Task: estimate the TASK result for substitutional Si on an Hf site near the amorphous HfO2/amorphous InGaZn4O7 interface (site in the amorphous HfO2 film, 1.0 Å off interface 1, CN = 7 (O)) (remark: one site in one model; shallow levels aren't counted; includes a wider rearrangement of the stack).
Answer: stable charge across the gap of amorphous InGaZn4O7 0.00 e